We ran ωB97M-V without VV10//ωB97X-D3(BJ) on gaseous IrCp(CO)(NCMe) (name: (acetonitrile)(carbonyl)(cyclopentadienyl)iridium) and found that its dipole moment is 5.66 D.
When an isolated S⁰–Tc⁰ atom pair (lowest state found, positive when the dipole vector (− to +) points toward Tc) is calculated with scalar-relativistic r2SCAN, the permanent dipole moment (PDM) at R = 1.2 Å is -0.84 D, the permanent dipole moment (PDM) at R = 1.3 Å is -0.53 D, the permanent dipole moment (PDM) at R = 1.4 Å is 0.00 D, the permanent dipole moment (PDM) at R = 1.5 Å is 0.38 D, the permanent dipole moment (PDM) at R = 1.6 Å is 1.72 D and the permanent dipole moment (PDM) at R = 1.8 Å is 2.64 D.
We ran scalar-relativistic r2SCAN on an isolated V⁰–Rh⁰ atom pair (lowest state found, positive when the dipole vector (− to +) points toward Rh) and found that its permanent dipole moment (PDM) at R = 0.25 Å is -0.08 D, its permanent dipole moment (PDM) at R = 0.3 Å is 1.09 D, its permanent dipole moment (PDM) at R = 0.35 Å is -0.36 D, its permanent dipole moment (PDM) at R = 0.4 Å is -1.99 D, its permanent dipole moment (PDM) at R = 0.45 Å is -3.73 D and its permanent dipole moment (PDM) at R = 0.5 Å is 1.85 D.
When gaseous (SiCl3)2O (name: hexachlorodisiloxane) is calculated with ωB97M-V without VV10//ωB97X-D3(BJ), the dipole moment is 0.02 D and the mean static electronic polarizability ⟨α⟩ is 18.6 Å3.
When gaseous SOF (name: fluorooxosulfur) is calculated with ωB97M-V without VV10//ωB97X-D3(BJ), the dipole moment is 1.75 D.
We ran ωB97X-D3(BJ) on gaseous MoO2(OC6H5)Cl and found that its dipole moment is 3.42 D.
We ran scalar-relativistic r2SCAN on an isolated O⁰–Pd⁰ atom pair (lowest state found, positive when the dipole vector (− to +) points toward Pd) and found that its permanent dipole moment (PDM) at R = 0.2 Å is -1.08 D, its permanent dipole moment (PDM) at R = 0.25 Å is -1.18 D, its permanent dipole moment (PDM) at R = 0.3 Å is 1.97 D, its permanent dipole moment (PDM) at R = 0.35 Å is 1.65 D, its permanent dipole moment (PDM) at R = 0.4 Å is 1.10 D and its permanent dipole moment (PDM) at R = 0.45 Å is 0.33 D.
We ran PBE0-D3(BJ) on gaseous cyclo[CH(SiI3)CHCHCHCH] and found that its electric dipole moment is 1.56 D, its HOMO energy level is -6.82 eV, its calculated HOMO–LUMO energy gap is 4.75 eV, its ZPE is 228.7 kJ/mol and its absolute entropy at 298 K and standard pressure is 461 J/(mol K).
When gaseous GaEtCl (name: chloro(ethyl)gallium) is calculated with ωB97M-V without VV10//ωB97X-D3(BJ), the dipole moment is 2.87 D.
When an isolated Ag⁰–La⁰ atom pair (lowest state found, positive when the dipole vector (− to +) points toward La) is calculated with scalar-relativistic r2SCAN, the permanent dipole moment (PDM) at R = 2.4 Å is 2.54 D.
When gaseous C2F5CH=CH2 (name: 3,3,4,4,4-pentafluoro-1-butene) is calculated with ωB97M-V without VV10//ωB97X-D3(BJ), the dipole moment is 2.51 D and the mean static electronic polarizability ⟨α⟩ is 8.09 Å3.
When an isolated Kr⁰–Ba⁰ atom pair (lowest state found, positive when the dipole vector (− to +) points toward Ba) is calculated with scalar-relativistic r2SCAN, the permanent dipole moment (PDM) at R = 3.75 Å is -1.88 D and the permanent dipole moment (PDM) at R = 4 Å is -1.53 D.
When gaseous As(OH)2 (name: dihydroxoarsenic) is calculated with ωB97M-V without VV10//ωB97X-D3(BJ), the dipole moment is 2.00 D.
When gaseous Co(CO) (name: carbonylcobalt) is calculated with ωB97M-V without VV10//ωB97X-D3(BJ) (remark: spin-contaminated), the dipole moment is 2.51 D.
We ran scalar-relativistic r2SCAN on an isolated pair of neutral Rb and Hf atoms (lowest electronic state found, positive if the Hf end is positive) and found that its permanent dipole moment (PDM) at R = 1.4 Å is -0.80 D, its permanent dipole moment (PDM) at R = 1.5 Å is -1.14 D, its permanent dipole moment (PDM) at R = 1.6 Å is -1.51 D, its permanent dipole moment (PDM) at R = 1.8 Å is -2.49 D, its permanent dipole moment (PDM) at R = 2 Å is -3.72 D and its permanent dipole moment (PDM) at R = 2.2 Å is -5.04 D.
When gaseous AlH(SiF2CH3)(CH3) is calculated with ωB97X-D3(BJ), the dipole moment is 1.86 D.